First-principles data

When the complex formed by Si-site vanadium and C-site S in 4H-silicon carbide (4H polytype, charge +1, spin 1, on the quasi-cubic site of C and the quasi-cubic site of Si, about C3v symmetry, nucleus: C with 4 Si at 1.87 to 1.89 Å, 4.05 Å from the atom with the most spin, mean of 6 alike) is calculated with DD-PBE0 on HSE06 geometries, the ¹³C isotropic hyperfine parameter a_iso is 3.25 MHz, the dipolar ¹³C hyperfine coupling constant T (A∥ = a_iso + 2T) is 0.50 MHz and the integrated spin magnetization in the atom's Voronoi volume is 0.007 electrons.